1. FeCo2Ni3 (space group P4mm, tetragonal): DFT (r2SCAN) magnetization M 1.42 Bohr magnetons per atom
2. ScFe3O6 (space group R3, rhombohedral): DFT (PBE) magnetization M 0.50 Bohr magnetons per atom
3. Rb2VGe3O9 (space group P6_3/m, hexagonal): PBE+U magnetization M 0.00 Bohr magnetons per atom
4. Mn3Ru3Sn2 (space group P4mm): DFT (r2SCAN) magnetization M 1.45 Bohr magnetons per atom
5. Li2ZnV2O7 (space group P-421m): PBE+U magnetization M 0.00 Bohr magnetons per atom
6. CsCl-type MnPd, -2% uniaxial strain along [001]: LDA (VWN) magnetization M 0.00 Bohr magnetons per atom
7. GdTc4Al8 (space group I4/mmm, tetragonal): PBE+U magnetization M 0.55 Bohr magnetons per atom
8. KAgNiO2 (space group Cccm, orthorhombic): PBE+U magnetization M 0.00 Bohr magnetons per atom
9. WTiV2O8 (space group P2/m, monoclinic), at 2 GPa: DFT (PBE) magnetization M 0.28 Bohr magnetons per atom
10. BiI3-type vanadium tribromide: DFT (PBE) magnetization M 0.50 Bohr magnetons per atom
11. LiMgCr3O7 (space group P2_1/m, monoclinic): DFT (r2SCAN) magnetization M 0.58 Bohr magnetons per atom
12. VPtSi (space group P-62m, hexagonal): DFT (PBE) (remark: not the ground state) magnetization M 0.38 Bohr magnetons per atom
13. HfTi2MoO8 (space group Cmmm, orthorhombic): DFT (PBE) magnetization M 0.16 Bohr magnetons per atom
14. LaNi4Au (space group P-6m2): DFT (r2SCAN) magnetization M 0.20 Bohr magnetons per atom
15. hcp Co (space group P63/mmc), -1.2% biaxial strain in the (0001) plane: DFT (PBEsol) magnetization M 1.56 Bohr magnetons per atom [measured: unstrained Co (hcp, P63/mmc): saturation moment per atom = 1.71 μB]
16. Ba2RuTaO6 (space group Fm-3m, cubic): DFT (r2SCAN) magnetization M 0.10 Bohr magnetons per atom